compound  symmetry  case  method  conduction-band effective mass [m₀]
AuBiSbCl  R3m  1 GPa  GGA-PBE  0.28
CdZnTe₂  Cm  -  GGA-PBEsol  0.07